DFT results

According to r²SCAN+rVV10, monoclinic ThCeCa2As4 (P2/m) has a bulk modulus B of 66 GPa.
At the r²SCAN level, rhombohedral Cu3Ni2 (R-3m) shows a plasma frequency of 5.70 eV, a root mean square (RMS) electron velocity on the Fermi surface of 3.93 ×10⁵ m/s, a ρ·λ of 7.56 ×10⁻¹⁶ Ω m², a plasma frequency along the direction where it is lowest of 4.40 eV, a maximum Drude plasma frequency of 6.25 eV and a ρλ along the most favorable axis of 6.16 ×10⁻¹⁶ Ω m².
According to r²SCAN, orthorhombic NiCo5Sc6 (Cmmm) has a rigidity modulus of 65.2 GPa, a Young's modulus of elasticity of 161 GPa, a Poisson's ratio σ of 0.24, a ρ of 5.54 g/cm³, a bulk modulus B of 102 GPa and a universal anisotropy of 0.03.
At the r²SCAN level, La3Cu2Sn7 (Cmmm) shows a density of states at the Fermi level of 0.42 per eV per atom.
At the r²SCAN level, hexagonal Al3ZnY3Si2 (P-62m) shows a rigidity modulus of 56.1 GPa, a Young's modulus of elasticity of 139 GPa, a Poisson's ratio σ of 0.24, a ρ of 4.43 g/cm³, a bulk modulus B of 88.8 GPa and a universal anisotropy of 0.38.
According to r²SCAN, rocksalt ScS (Fm-3m) has a density of states at the Fermi level of 0.51 per eV per atom.
At the r²SCAN level, TiO2(B) (C2/m) shows a Bader partial charge averaged over Ti sites of 2.35 e and a Bader partial charge averaged over O sites of -1.18 e.
According to r²SCAN, monoclinic TiMn3Mg2S8 (C2/m) (remark: metallic, and in good metals electrons carry most of the heat) has a bulk/shear modulus ratio of 3.81, a longitudinal elastic wave velocity (v_l) of 5.56 km s⁻¹, a transverse sound velocity of 2.45 km s⁻¹, a Debye sound velocity v_D of 2.77 km s⁻¹, a T_Debye of 305 K and a lower limit of lattice thermal conductivity of 0.80 W/m-K.